DFT results

With HSE06, we obtain for a silver-for-zinc substitution (Ag_Zn) in ZnTe an Ag–Te nearest-neighbour bond length for charge 0 of 2.68 Å, an Ag off-site displacement, q = 0 of 0.02 Å, an Ag–Te nearest-neighbour bond length for charge -1 of 2.68 Å and an Ag off-site displacement, q = -1 of 0.03 Å.
Calculations on a silver-for-germanium substitution (Ag_Ge) in alpha-GeTe with r²SCAN+rVV10 yield an Ag–Te nearest-neighbour bond length for charge -1 of 2.85 Å and an Ag off-site displacement, q = -1 of 0.09 Å.